PBEsol gives CuRhRuTa [Pmmm] a resistivity ρ at 300 K of 26 μΩ cm.